Simulation summary

According to LDA, L12 titanium trialuminide (111) (film thickness 11.4 Å) (remark: doubtful: it includes the strain energy of another functional's geometry) has a γ_surf of 1.21 J m-2.

According to PBEsol, the (110) surface of PdAsO4 (I41md) (6.9 Å film) has a γ_surf of 0.43 J m-2.

According to r2SCAN+SOC, Rh4Ir5 (100) (#139) (film thickness 8.1 Å) (remark: doubtful: it includes the strain energy of another functional's geometry) has a γ_surf of 2.78 J m-2.

According to MS-PBEl, LaSrSi4 (100) (#119) (film thickness 4.4 Å) (remark: doubtful: it includes the strain energy of another functional's geometry) has a γ_surf of 0.91 J m-2.

At the BEEF-vdW level, the (11-20) surface of CaIrGaAl (R3m) (12.8 Å film) (remark: doubtful: it includes the strain energy of another functional's geometry) shows a γ_surf of 1.18 J m-2.

According to LDA, the (010) surface of Mg3S2Se (Cc) (12.2 Å film) (remark: doubtful: it includes the strain energy of another functional's geometry) has a γ_surf of 0.63 J m-2.

At the PBEsol level, ordered Cd0.6Zn0.4Te (100) (#119) (film thickness 4.5 Å) shows a γ_surf of 0.25 J m-2.

At the PBEsol level, the (10-10) surface of W2Fe3Si (P63/mmc) (8.1 Å film) shows a γ_surf of 3.57 J m-2.

At the HSE06 level, NiVGe (110) (#62) (film thickness 7.7 Å) (remark: doubtful: it includes the strain energy of another functional's geometry) shows a γ_surf of 2.18 J m-2.

According to HISS, InTiHf3 (001) (#63) (film thickness 6.5 Å) (remark: doubtful: it includes the strain energy of another functional's geometry) has a γ_surf of 1.85 J m-2.

According to WC, MoWTa (110) (#107) (film thickness 13.5 Å) (remark: doubtful: it includes the strain energy of another functional's geometry) has a γ_surf of 3.19 J m-2.

According to r2SCAN+SOC, CuPdYLa (110) (#216) (film thickness 10.0 Å) (remark: doubtful: it includes the strain energy of another functional's geometry) has a γ_surf of 0.84 J m-2.

According to PBEsol+D3, ordered Cd0.25Zn0.75Te (11-20) (#160) (film thickness 4.4 Å) (remark: doubtful: it includes the strain energy of another functional's geometry) has a γ_surf of 0.42 J m-2.

According to PET-OMat-S (machine-learned potential), GaIr2TiLa (100) (#119) (film thickness 8.1 Å) has a γ_surf of 1.29 J m-2.

At the HSEsol level, InBaSb (001) (#62) (film thickness 9.9 Å) (remark: doubtful: it includes the strain energy of another functional's geometry) shows a γ_surf of 0.52 J m-2.

According to HSE06, Ni2W (10-10) (#191) (film thickness 3.5 Å) (remark: doubtful: it includes the strain energy of another functional's geometry) has a γ_surf of 2.40 J m-2.

According to PBEsol, CdLiCsO2 (010) (#2) (film thickness 16.9 Å) has a γ_surf of 0.55 J m-2.

At the r2SCAN level, the (11-20) surface of RbScS2 (R-3m) (11.4 Å film) shows a γ_surf of 0.53 J m-2.

According to HSE06, aluminum monoxycarbide (110) (#122) (film thickness 6.2 Å) has a γ_surf of 1.77 J m-2.

At the MEAM (force field) level, the (001) surface of PtCu (I41/amd) (9.5 Å film) shows a γ_surf of 2.01 J m-2.

According to PBEsol, LaCN2F (110) (#11) (film thickness 9.4 Å) has a γ_surf of 0.52 J m-2.

According to PET-OMat-S+D3(BJ) (machine-learned potential), C54 Al2Ru (001) (film thickness 11.0 Å) has a γ_surf of 2.19 J m-2.

According to HSE06, ordered FeGa0.2Al0.8 (110) (#123) (film thickness 4.0 Å) (remark: doubtful: it includes the strain energy of another functional's geometry) has a γ_surf of 0.60 J m-2.

At the MACE-MPA-0 (machine-learned potential) level, CuMo4Nb5 (110) (#123) (film thickness 9.1 Å) shows a γ_surf of 2.32 J m-2.